[r2SCAN with semicore states] a-InGaZnO4 (cooling rate 3 K/ps), Ga atom (bonded to 4 O at 1.80 to 1.85 Å), quenched structure 4, no defects (remark: such values missed their lab check; a learned potential made the glass): gallium-71 quadrupolar coupling C_Q = 12.2 MHz